First-principles data

Q: What does LC-ωPBE-D3(BJ)/SMD//B3LYP-D4 give for NH2O⁻ attack in aqueous solution that breaks the Si–Si bond of Si(OH)2-Si on a (100)-type edge of a ten-atom silicon cage passivated with hydrogen (3 further explicit waters, etchant at 1 mol/L, associative path) (remark: this method missed its lab check; in ωB97M-V/SMD it lies below a neighboring minimum, so is no barrier from that side)?
A: The relative Gibbs energy of TS2 (Si-Si cleavage, 25 °C, separated reactants = 0) is 4.2 kJ mol⁻¹.

Q: What does ωB97M-V/SMD//B3LYP-D4 give for aqueous-phase Si–N bond breaking by H3PO4 in silicon nitride modeled by the Si(NHSiH3)(NH2)2-NH2 cluster (3 further explicit waters, etchant at 1 mol/L, associative path) (remark: this method missed its lab check; in ωB97M-V/SMD it lies below a neighboring minimum, so is no barrier from that side)?
A: The Gibbs free energy change from the isolated reactants to the second transition state (involving 2 H transfers) at 25 °C is -19.0 kJ mol⁻¹.

Q: What does ωB97M-V/C-PCM//B3LYP-D4 give for acidic Ge–N hydrolysis of GeF3-NH2 (oxidized Ge nitride surface cluster) with H3O⁺(aq) (3 further explicit waters, etchant at 1 mol/L, associative path) (remark: this method missed its lab check; in ωB97M-V/SMD it lies below a neighboring minimum, so is no barrier from that side)?
A: The ΔG(separated reactants → TS2) at 25 °C (H transfer) is 16.8 kJ mol⁻¹.

Q: What does LC-ωPBE-D3(BJ)/SMD//B3LYP-D4 give for the aqueous cleavage of the Si-O bond of Si(OH)3-OB(OH)3⁻ (a cluster model of borosilicate glass) by HF with H3PO4 (3 further explicit waters, etchant at 1 mol/L, its parts already together, associative path) (remark: this method missed its lab check; in ωB97M-V/SMD it lies below a neighboring minimum, so is no barrier from that side)?
A: The ΔG(separated reactants → TS2) at 25 °C (H transfer) is 7.5 kJ mol⁻¹.

Task: estimate the ωB97M-V/C-PCM//B3LYP-D4 result for the aqueous-phase scission of the Si–Si bond in SiH3-SiH3 (a molecular model of silicon) by HF (4 further explicit waters, etchant at 1 mol/L, associative path) (remark: this method missed its lab check; a structure keeps a stray imaginary mode).
Answer: TS2 free energy referenced to the infinitely separated reactants (Si–Si bond rupture and H transfer, 25 °C) 106.7 kJ mol⁻¹

Task: estimate the ωB97M-V/SMD//B3LYP-D4 result for B–O bond breaking by H2F3⁻(aq) in the B(OH)F-OSi(OH)3 cluster model of borosilicate glass (3 further explicit waters, etchant at 1 mol/L, associative path) (remark: this method missed its lab check; no saddle was found, so a constrained structure stands in for it).
Answer: G(TS2) − ΣG(isolated reactants) for B–O bond breaking with 2 H transfers at 25 °C 12.4 kJ mol⁻¹

Task: estimate the ωB97M-V/C-PCM//B3LYP-D4 result for the rupture of the Si–N linkage of Si(NH2)3–NHSiF3 (a molecular model of silicon nitride) by HF and H3O⁺ acting together in water (3 further explicit waters, etchant at 1 mol/L, its parts already together, associative path) (remark: this method missed its lab check; in ωB97M-V/SMD it lies below a neighboring minimum, so is no barrier from that side).
Answer: Gibbs free energy change from the isolated reactants to the second transition state (involving 2 H transfers) at 25 °C -67.7 kJ mol⁻¹

Task: estimate the LC-ωPBE-D3(BJ)/SMD//B3LYP-D4 result for the reaction Si(SiH3)2(OH)-SiH3 + H2O (Si-Si cleavage, aqueous, Si cluster model) (6 further explicit waters, in pure water, associative path) (remark: this method missed its lab check).
Answer: ΔG(separated reactants → TS2) at 25 °C (H transfer) 104.3 kJ mol⁻¹